DFT results

We ran PBEsol on HSE06 geometries on the V(N)–Cd(Ga) center in wurtzite gallium mononitride (charge +1, spin 1/2, about Cs symmetry, nucleus: Ga with 4 N at 1.93 to 1.99 Å, 6.23 Å from the atom with the most spin, mean of 2 alike) (remark: this charge is never the stable one) and found that its CQ(⁶⁹Ga) is 12.4 MHz and its spin-up minus spin-down electron count in the atom's Voronoi cell is 0.004 electrons.